Compound & Case & Theory & Remark & ⁷¹Ga quadrupolar coupling constant C_Q [MHz] \\
\hline
amorphous InGaZnO$_{4}$ & Ga atom (bonded to 4 O and 1 H; to 5 O without the defect; 1.82 Å from the defect) at an O vacancy holding two H (charge 0; as two H on metals; the missing O was bonded to 1 In and 2 Ga; nearest metals Ga at 2.0 Å, Ga at 2.0 Å, In at 2.4 Å, Zn at 2.9 Å and Zn at 3.0 Å) & LAK on r²SCAN geometries & such values missed their lab check; a learned potential made the glass & 15.8 \\